Calculated properties

When the (010) facet of CaCuAl2 (space group Cmcm) is calculated with RPBE (remark: on (010), nearest to Al), the barrier to splitting gaseous N2 in RPBE is 0.81 eV, the barrier to splitting adsorbed N2 in RPBE is 1.00 eV, the transition-state energy for splitting N2 in RPBE is 0.81 eV and the energy of N2's fragments side by side in RPBE is 0.09 eV.
When the (011) facet of TbAcNi2Si4 (space group Amm2) is calculated with RPBE (remark: on the Tb side of (011), nearest to Si), the barrier to splitting gaseous N2 in RPBE is 0.87 eV, the barrier to splitting adsorbed N2 in RPBE is 1.19 eV, the transition-state energy for splitting N2 in RPBE is 0.87 eV and the energy of N2's fragments side by side in RPBE is -0.70 eV.
We ran RPBE on the (103) surface of ErNi2Si2 (space group I4/mmm) (remark: on (103), nearest to Si) and found that its barrier to splitting gaseous N2 in RPBE is 1.21 eV, its barrier to splitting adsorbed N2 in RPBE is 1.47 eV, its transition-state energy for splitting N2 in RPBE is 1.21 eV and its energy of N2's fragments side by side in RPBE is -0.24 eV.
We ran RPBE on the (101) facet of ScCoSn (space group Pnma) (remark: on (101), nearest to Co) and found that its barrier to splitting gaseous N2 in RPBE is 0.62 eV, its barrier to splitting adsorbed N2 in RPBE is 1.47 eV, its transition-state energy for splitting N2 in RPBE is 0.62 eV and its energy of N2's fragments side by side in RPBE is -0.48 eV.
We ran RPBE on the (210) facet of NbRuP (space group Pnma) (remark: on (210), nearest to Nb and Ru) and found that its barrier to splitting gaseous N2 in RPBE is 1.24 eV, its barrier to splitting adsorbed N2 in RPBE is 1.65 eV and its transition-state energy for splitting N2 in RPBE is 1.24 eV.
We ran RPBE on the (0001) facet of Ca3Ni7B2 (space group R-3m) and found that its barrier to splitting gaseous N2 in RPBE is 0.67 eV, its barrier to splitting adsorbed N2 in RPBE is 1.86 eV, its transition-state energy for splitting N2 in RPBE is 0.67 eV, its adsorption energy of whole N2 in RPBE is -1.19 eV and its energy of N2's fragments side by side in RPBE is 0.46 eV.
We ran RPBE on the (110) facet of GdCu2 (space group Imma) and found that its barrier to splitting gaseous N2 in RPBE is 1.20 eV, its barrier to splitting adsorbed N2 in RPBE is 1.67 eV, its transition-state energy for splitting N2 in RPBE is 1.20 eV, its adsorption energy of whole N2 in RPBE is -0.47 eV and its energy of N2's fragments side by side in RPBE is -0.37 eV.
We ran RPBE on the (110) facet of LaRhSi (space group P213) (remark: on (110), nearest to Rh and Si) and found that its barrier to splitting gaseous N2 in RPBE is 0.41 eV, its barrier to splitting adsorbed N2 in RPBE is 0.84 eV, its transition-state energy for splitting N2 in RPBE is 0.41 eV and its energy of N2's fragments side by side in RPBE is -0.76 eV.
We ran RPBE on the (100) facet of La2Ni2Zn (space group C2/c) and found that its barrier to splitting gaseous N2 in RPBE is 0.00 eV, its barrier to splitting adsorbed N2 in RPBE is 0.46 eV, its adsorption energy of whole N2 in RPBE is -0.90 eV and its energy of N2's fragments side by side in RPBE is -2.14 eV.
We ran RPBE on the (001) facet of LiCaRu4P4 (space group Cmmm) and found that its barrier to splitting gaseous N2 in RPBE is 1.03 eV, its barrier to splitting adsorbed N2 in RPBE is 1.28 eV, its transition-state energy for splitting N2 in RPBE is 1.03 eV, its adsorption energy of whole N2 in RPBE is -0.25 eV and its energy of N2's fragments side by side in RPBE is -0.57 eV.
When the (10-13) facet of W4TcP5 (space group P-6m2) is calculated with RPBE (remark: on the WP side of (10−13), nearest to W), the barrier to splitting gaseous N2 in RPBE is 0.70 eV, the barrier to splitting adsorbed N2 in RPBE is 1.71 eV, the transition-state energy for splitting N2 in RPBE is 0.70 eV and the energy of N2's fragments side by side in RPBE is -0.05 eV.
We ran RPBE on the (120) facet of Th2RuPtPb (space group Pmc21) (remark: on (120), nearest to Ru and Th) and found that its barrier to splitting gaseous N2 in RPBE is 1.15 eV, its barrier to splitting adsorbed N2 in RPBE is 1.59 eV, its transition-state energy for splitting N2 in RPBE is 1.15 eV and its energy of N2's fragments side by side in RPBE is 0.23 eV.
We ran RPBE on the (001) facet of CaLaPdGa (space group Amm2) (remark: on the La side of (001), nearest to Ga) and found that its barrier to splitting gaseous N2 in RPBE is 0.30 eV, its barrier to splitting adsorbed N2 in RPBE is 0.66 eV, its transition-state energy for splitting N2 in RPBE is 0.30 eV and its energy of N2's fragments side by side in RPBE is -1.36 eV.
We ran RPBE on the (103) surface of LaNi2P2 (space group I4/mmm) and found that its barrier to splitting gaseous N2 in RPBE is 2.65 eV, its barrier to splitting adsorbed N2 in RPBE is 2.75 eV, its transition-state energy for splitting N2 in RPBE is 2.65 eV, its adsorption energy of whole N2 in RPBE is -0.10 eV and its energy of N2's fragments side by side in RPBE is 0.94 eV.
We ran RPBE on the (001) facet of Ni2RhPt2 (space group I4mm) (remark: on the Rh side of (001), nearest to Rh) and found that its barrier to splitting gaseous N2 in RPBE is 1.40 eV, its barrier to splitting adsorbed N2 in RPBE is 1.63 eV, its transition-state energy for splitting N2 in RPBE is 1.40 eV and its energy of N2's fragments side by side in RPBE is 0.93 eV.
We ran RPBE on the (102) facet of Ho2RuPt (space group P4/mmm) and found that its barrier to splitting gaseous N2 in RPBE is 0.15 eV, its barrier to splitting adsorbed N2 in RPBE is 1.00 eV, its transition-state energy for splitting N2 in RPBE is -0.01 eV, its adsorption energy of whole N2 in RPBE is -1.01 eV and its energy of N2's fragments side by side in RPBE is -1.74 eV.
We ran RPBE on the (111) facet of TiAuAl2 (space group P4/mmm) (remark: on (111), nearest to Al and Ti) and found that its barrier to splitting gaseous N2 in RPBE is 1.07 eV, its barrier to splitting adsorbed N2 in RPBE is 1.53 eV and its transition-state energy for splitting N2 in RPBE is 1.07 eV.
When the (001) facet of La2RhGa (space group Amm2) is calculated with RPBE (remark: on the second side of (001), nearest to Ga and La), the barrier to splitting gaseous N2 in RPBE is 0.03 eV, the barrier to splitting adsorbed N2 in RPBE is 0.85 eV and the transition-state energy for splitting N2 in RPBE is 0.03 eV.
When the (201) surface of La2Pd2Pb (space group P4/mbm) is calculated with RPBE, the barrier to splitting gaseous N2 in RPBE is 1.50 eV, the barrier to splitting adsorbed N2 in RPBE is 1.62 eV, the transition-state energy for splitting N2 in RPBE is 1.50 eV, the adsorption energy of whole N2 in RPBE is -0.12 eV and the energy of N2's fragments side by side in RPBE is -0.02 eV.
When the (11-21) surface of LaPdIn (space group P-62m) is calculated with RPBE (remark: on the LaPd side of (11−21), nearest to Pd), the barrier to splitting gaseous N2 in RPBE is 1.28 eV and the transition-state energy for splitting N2 in RPBE is 1.28 eV.
When the (001) facet of LaThGeAs (space group P4/mmm) is calculated with RPBE, the barrier to splitting gaseous N2 in RPBE is 1.13 eV, the adsorption energy of whole N2 in RPBE is -0.17 eV and the energy of N2's fragments side by side in RPBE is -1.10 eV.
When the (101) facet of YNiSn (space group Pnma) is calculated with RPBE (remark: on (101), nearest to Ni), the barrier to splitting gaseous N2 in RPBE is 0.99 eV, the barrier to splitting adsorbed N2 in RPBE is 1.65 eV, the transition-state energy for splitting N2 in RPBE is 0.99 eV and the energy of N2's fragments side by side in RPBE is 0.23 eV.